| Formula | System | Method | Remark | Largest harmonic wavenumber of the hydrogen vibrations [cm^-1] | net Bader charge of H [e] |
|---|---|---|---|---|---|
| interstitial hydrogen in amorphous gallium zinc oxide (Ga:Zn = 1:1) | defect charge -1, H bridging Ga and Zn at 1.57 and 1.97 Å respectively, H to nearest O 2.40 Å | r2SCAN meta-GGA | a learned potential made the glass; this method's wavenumbers just missed their lab check | 1906 | -0.43 |
| oxygen vacancy containing a single hydrogen atom, amorphous InGaZnO$_4$, 270 K/ps cooling | defect charge +1, H bridging Ga and Zn at 1.67 and 1.79 Å respectively, H to nearest O 2.52 Å | r2SCAN meta-GGA | a learned potential made the glass; this method's wavenumbers just missed their lab check | 1607 | -0.46 |
| an O vacancy holding one H in amorphous In-Ga-Zn oxide (In:Ga:Zn = 2:1:2) | charge +1, with H bonded to Ga at 1.57 Å, and 2.52 Å from the nearest O | r2SCAN meta-GGA | a learned potential made the glass; this method's wavenumbers just missed their lab check | 1873 | -0.45 |
| interstitial hydrogen in amorphous indium zinc oxide (In:Zn = 1:5) | charge: -1, H–Zn bonds: 1.66 Å and 1.92 Å, nearest O to H: 2.45 Å | r2SCAN meta-GGA | a learned potential made the glass; this method's wavenumbers just missed their lab check | 1473 | -0.46 |
| H_O (one H on an O site) in amorphous In-Ga-Zn oxide with In:Ga:Zn = 2:1:1 | charge state -1, H–Zn bonds 1.61 and 2.12 Å, H–In bond 2.26 Å, shortest H–O distance 2.52 Å | r2SCAN meta-GGA | a learned potential made the glass; this method's wavenumbers just missed their lab check | 1621 | -0.46 |
| V_O filled by one H in amorphous In-Ga-O, In:Ga = 1:2 | defect charge +1, H bridging Ga and In at 1.66 and 1.95 Å respectively, H to nearest O 2.70 Å | r2SCAN meta-GGA | a learned potential made the glass; this method's wavenumbers just missed their lab check | 1581 | -0.45 |
| interstitial hydrogen in amorphous gallium zinc oxide (Ga:Zn = 1:5) | charge: -1, H–Zn bonds: 1.61 Å and 1.67 Å, nearest O to H: 2.75 Å | r2SCAN meta-GGA | a learned potential made the glass; this method's wavenumbers just missed their lab check | 1669 | -0.39 |
| interstitial H in amorphous In-Ga-Zn oxide (In:Ga:Zn = 1:4:1) | charge -1, with H bonded to Ga at 1.62 Å, Ga at 2.19 Å, and 2.44 Å from the nearest O | r2SCAN meta-GGA | a learned potential made the glass; this method's wavenumbers just missed their lab check | 1656 | -0.46 |
| V_O filled by one H in amorphous Ga-Zn-O, Ga:Zn = 1:2 | charge: -1, H–Zn bonds: 1.62 Å and 1.82 Å, nearest O to H: 2.60 Å | r2SCAN meta-GGA | a learned potential made the glass; this method's wavenumbers just missed their lab check | 1559 | -0.46 |
| V_O filled by one H in amorphous Sn-Zn-O, Sn:Zn = 1:2 | charge state -1, H–Zn bond lengths 1.67, 1.70 and 2.19 Å, nearest H–O distance 2.49 Å | r2SCAN meta-GGA | a learned potential made the glass; this method's wavenumbers just missed their lab check | 1416 | -0.41 |
| H_i defect in amorphous In-Ga-Zn oxide, cation ratio In:Ga:Zn = 5:1:3 | charge: -1, H–In bonds: 1.80 Å and 1.93 Å, nearest O to H: 2.55 Å | r2SCAN meta-GGA | a learned potential made the glass; this method's wavenumbers just missed their lab check | 1683 | -0.44 |
| H_i defect in amorphous In-Ga-Zn oxide, cation ratio In:Ga:Zn = 2:2:1 | defect charge -1, H bridging Ga and In at 1.63 and 1.91 Å respectively, H to nearest O 2.32 Å | r2SCAN meta-GGA | a learned potential made the glass; this method's wavenumbers just missed their lab check | 1841 | -0.46 |
| hydrogen interstitial in a-In$_2$O$_3$ | q = -1, d(H–In) = 1.88 Å, d$_{min}$(H···O) = 2.59 Å | r2SCAN meta-GGA | a learned potential made the glass; this method's wavenumbers just missed their lab check | 1229 | -0.47 |
| V_O filled by one H in amorphous In-Ga-O, In:Ga = 3:1 | charge state +1, H–In bond lengths 1.96, 2.05 and 2.25 Å, nearest H–O distance 2.69 Å | r2SCAN meta-GGA | a learned potential made the glass; this method's wavenumbers just missed their lab check | 1123 | -0.48 |
| interstitial hydrogen in amorphous indium zinc oxide (In:Zn = 1:2) | charge -1, with H bonded to In at 1.88 Å, Zn at 2.00 Å, In at 2.24 Å, and 2.51 Å from the nearest O | r2SCAN meta-GGA | a learned potential made the glass; this method's wavenumbers just missed their lab check | 1304 | -0.46 |
| H_i defect in amorphous In-Ga-Zn oxide, cation ratio In:Ga:Zn = 1:1:4 | q = -1, d(H–Zn) = 1.59 Å, d$_{min}$(H···O) = 2.59 Å | r2SCAN meta-GGA | a learned potential made the glass; this method's wavenumbers just missed their lab check | 1638 | -0.45 |
| H_O (one H on an O site) in amorphous In-Ga-Zn oxide with In:Ga:Zn = 1:3:2 | charge: -1, H–Ga bonds: 1.68 Å and 1.89 Å, nearest O to H: 2.67 Å | r2SCAN meta-GGA | a learned potential made the glass; this method's wavenumbers just missed their lab check | 1549 | -0.50 |
| H_O (one H on an O site) in amorphous In-Ga-Zn oxide with In:Ga:Zn = 3:2:1 | charge: +1, H–Ga bonds: 1.57 Å and 2.02 Å, nearest O to H: 2.36 Å | r2SCAN meta-GGA | a learned potential made the glass; this method's wavenumbers just missed their lab check | 1855 | -0.42 |
| an O vacancy holding one H in amorphous In-Sn oxide (In:Sn = 9:1) | charge +1, with H bonded to In at 1.82 Å, In at 2.08 Å, and 2.65 Å from the nearest O | r2SCAN meta-GGA | a learned potential made the glass; this method's wavenumbers just missed their lab check | 1505 | -0.43 |
| an O vacancy holding one H in amorphous In-Ga-Zn oxide (In:Ga:Zn = 1:2:1) | charge -1, with H bonded to In at 1.78 Å, Zn at 1.94 Å, Ga at 2.11 Å, and 2.36 Å from the nearest O | r2SCAN meta-GGA | a learned potential made the glass; this method's wavenumbers just missed their lab check | 1629 | -0.44 |
| interstitial hydrogen in amorphous indium zinc oxide (In:Zn = 2:1) | defect charge -1, H bridging Zn and In at 1.63 and 2.09 Å respectively, H to nearest O 2.49 Å | r2SCAN meta-GGA | a learned potential made the glass; this method's wavenumbers just missed their lab check | 1536 | -0.42 |
| H_i defect in amorphous In-Ga-Zn oxide, cation ratio In:Ga:Zn = 1:1:2 | defect charge -1, H bridging Zn and In at 1.74 and 2.04 Å respectively, H to nearest O 2.58 Å | r2SCAN meta-GGA | a learned potential made the glass; this method's wavenumbers just missed their lab check | 1283 | -0.46 |
| H_i defect in amorphous In-Ga-Zn oxide, cation ratio In:Ga:Zn = 5:1:6 | q = -1, d(H–In) = 1.83 Å, d$_{min}$(H···O) = 2.46 Å | r2SCAN meta-GGA | a learned potential made the glass; this method's wavenumbers just missed their lab check | 1398 | -0.44 |
| H_O (one H on an O site) in amorphous In-Ga-Zn oxide with In:Ga:Zn = 3:1:2 | charge: -1, H–In bonds: 1.85 Å and 1.93 Å, nearest O to H: 2.67 Å | r2SCAN meta-GGA | a learned potential made the glass; this method's wavenumbers just missed their lab check | 1510 | -0.45 |
| interstitial hydrogen in amorphous indium gallium oxide (In:Ga = 2:1) | charge: -1, H–In bonds: 1.78 Å and 2.00 Å, nearest O to H: 2.22 Å | r2SCAN meta-GGA | a learned potential made the glass; this method's wavenumbers just missed their lab check | 1625 | -0.41 |
| interstitial hydrogen in amorphous gallium zinc oxide (Ga:Zn = 2:1) | defect charge -1, H bridging Ga and Zn at 1.54 and 2.16 Å respectively, H to nearest O 2.37 Å | r2SCAN meta-GGA | a learned potential made the glass; this method's wavenumbers just missed their lab check | 1943 | -0.38 |
| an O vacancy holding one H in amorphous In-Ga-Sn oxide (In:Ga:Sn = 4:1:1) | charge -1, with H bonded to In at 1.77 Å, and 2.54 Å from the nearest O | r2SCAN meta-GGA | a learned potential made the glass; this method's wavenumbers just missed their lab check | 1575 | -0.44 |
| H_O (one H on an O site) in amorphous In-Ga-Zn oxide with In:Ga:Zn = 2:3:1 | charge -1, with H bonded to Ga at 1.76 Å, Zn at 1.84 Å, Ga at 1.92 Å, and 2.36 Å from the nearest O | r2SCAN meta-GGA | a learned potential made the glass; this method's wavenumbers just missed their lab check | 1370 | -0.53 |
| O vacancy occupied by a single H atom in a-Ga$_2$O$_3$ | charge: -1, H–Ga bonds: 1.64 Å and 2.13 Å, nearest O to H: 2.48 Å | r2SCAN meta-GGA | a learned potential made the glass; this method's wavenumbers just missed their lab check | 1586 | -0.50 |
| H_i defect in amorphous In-Ga-Zn oxide, cation ratio In:Ga:Zn = 4:2:3 | defect charge -1, H bridging In and Zn at 1.78 and 1.82 Å respectively, H to nearest O 2.38 Å | r2SCAN meta-GGA | a learned potential made the glass; this method's wavenumbers just missed their lab check | 1661 | -0.43 |
| V_O filled by one H in amorphous In-Zn-O, In:Zn = 5:1 | charge: +1, H–In bonds: 1.91 Å and 2.16 Å, nearest O to H: 2.82 Å | r2SCAN meta-GGA | a learned potential made the glass; this method's wavenumbers just missed their lab check | 1214 | -0.47 |
| V_O filled by one H in amorphous Ga-Zn-O, Ga:Zn = 5:1 | defect charge -1, H bridging Ga and Zn at 1.70 and 1.72 Å respectively, H to nearest O 2.45 Å | r2SCAN meta-GGA | a learned potential made the glass; this method's wavenumbers just missed their lab check | 1441 | -0.46 |